Simulation summary

ZnSnSiOx glass (Zn:Sn:Si = 64:19:17) was studied in r2SCAN (remark: a learned potential made the glass), where its static dielectric constant equals 12.2.
Within r2SCAN, amorphous Si42C41H17 at 1.916 g/cm³ (remark: a learned potential made the glass) is found to have a static dielectric constant of 7.18.